Calculated properties

Crystal & Case & Functional & Remark & Result \\
\hline
I adsorbed on clean Nb(110), coverage 6.5 nm⁻² & reaction 1/2 I2(g) → I(surface), 0.92 nm² supercell & RPBE//r2SCAN+rVV10 & r2SCAN+rVV10 missed its lab check & mean ΔE_rxn from zero up to this coverage -2.07 eV; interval-averaged reaction energy (coverage from 4.3/nm² to the current coverage) -1.52 eV \\
initially clean β-Si3N4(10-10) with 6.0 H/nm² adsorbed & reaction H(g) → H(surface), 1.32 nm² supercell & rev-vdW-DF2//r2SCAN+rVV10 & not checked against measurements; a rebuilt layer, which a real surface needn't reach & mean ΔE_rxn from zero up to this coverage -3.96 eV \\
OH/H-terminated GaN(10-10) (OH on every top Ga, H on every top N) with 4.1 OH nm⁻² exchanged for Cl & reaction OH(surface) + HCl(g) → Cl(surface) + H2O(g), 0.99 nm² supercell & r2SCAN+rVV10 & not checked against measurements & mean ΔE_rxn from zero up to this coverage -0.50 eV; interval-averaged reaction energy (coverage from 2.0/nm² to the current coverage) -0.45 eV \\
diamond(100)-(2×1), with one H on each dimer atom, after replacing 7.9 H per nm² by Cl & reaction H(surface) + HCl(g) → Cl(surface) + H2(g), 1.01 nm² supercell & rev-vdW-DF2//r2SCAN+rVV10 & r2SCAN+rVV10 missed its lab check on metals & mean ΔE_rxn from zero up to this coverage 0.67 eV; interval-averaged reaction energy (coverage from 4.0/nm² to the current coverage) 0.79 eV \\
Si(100)-p(2×2) + 1.7 I/nm², adsorbed on the bare buckled-dimer surface & reaction HI(g) → I(surface) + 1/2 H2(g), 1.18 nm² supercell & rev-vdW-DF2//r2SCAN+rVV10 & r2SCAN+rVV10 missed its lab check on metals & mean ΔE_rxn from zero up to this coverage -1.85 eV \\
surface of amorphous InGaZnO4, initially clean, with HCl adsorbed at an areal density of 3.4 nm⁻² & reaction HCl(g) → HCl(surface, split or whole), 1.16 nm² supercell & RPBE//r2SCAN+rVV10 & not checked against measurements; a rebuilt layer, which a real surface needn't reach; one patch of a glass that a learned potential made & mean ΔE_rxn from zero up to this coverage -1.62 eV; interval-averaged reaction energy (coverage from 1.7/nm² to the current coverage) -1.53 eV \\
initially bare InP(110), after adsorbing 4.1 N per nm² & reaction 1/2 N2(g) → N(surface), 1.47 nm² cell & r2SCAN+rVV10 & this method missed its lab check on metals; a rebuilt layer, which a real surface needn't reach & mean ΔE_rxn from zero up to this coverage 0.05 eV; interval-averaged reaction energy (coverage from 2.7/nm² to the current coverage) 0.03 eV \\
restructured C54 TiSi2(001) with 5.1 F nm⁻² adsorbed on the initially bare surface & reaction 1/2 F2(g) → F(surface), 1.57 nm² supercell & r2SCAN+rVV10 & not checked against measurements; a rebuilt layer, which a real surface needn't reach & mean ΔE_rxn from zero up to this coverage -4.59 eV; interval-averaged reaction energy (coverage from 3.8/nm² to the current coverage) -4.58 eV \\